{"compound": "Hf3Ti2Ga3", "space_group": "P6_3/mcm", "method": "PBEsol", "lattice constant a [Å]": 7.784, "lattice constant c [Å]": 5.388, "density [g/cm³]": 9.872, "mean distance to the nearest neighbour [Å]": 2.713, "shortest distance from Hf to its first shell of neighbours [Å]": 2.720, "longest distance from Hf to its first shell of neighbours [Å]": 3.304}